Computed values

Within harmonic transition-state theory on rev-vdW-DF2, breakdown of CH2C(O)CHCO already adsorbed on platinum (111) into CH2C(CH)O* and CO* (remark: this method missed its lab check on barriers) is found to have a log10(k_f/s⁻¹) at 200 °C of 5.0, a log10(k_f/s⁻¹) at 300 °C of 6.7, a log10(k_f/s⁻¹) at 400 °C of 7.9 and a log10 of the reverse reaction rate per site in s⁻¹ at unit coverages and 300 °C of 1.1. Within harmonic transition-state theory on RPBE//rev-vdW-DF2, the elementary step AlH(CH3)2(ads) + CuI(ads) → AlH(CH3)2I(ads) + Cu(ads) on η2-CuAl(001) (Al/Cu termination, axes b < c < a) is found to have a log10(k_f/s⁻¹) at 200 °C, per site at unit coverages of 2.4, a log10(k_f/s⁻¹) at 300 °C, per site at unit coverages of 4.3, a log10(k_f/s⁻¹) at 400 °C, per site at unit coverages of 5.7 and a log10 of the reverse reaction rate per site in s⁻¹ at unit coverages and 300 °C of 6.9.